IrSnTe4 (C2/m, monoclinic) | PBEsol | formation energy -0.2 eV/atom
ordered CdGeAs0.5P1.5 (C2, monoclinic) | DD-r2SCANH | calculated band-gap energy 1.4 eV
ZnSnP2 (P-4m2, tetragonal), under 2 GPa pressure | r2SCAN | ΔV/V -2.510 %
Pd2GeSi (Pmc21), on the lattice of Ni2GeSi | LDA | DOS within ~0.2 eV of EF 0.178 states/eV per atom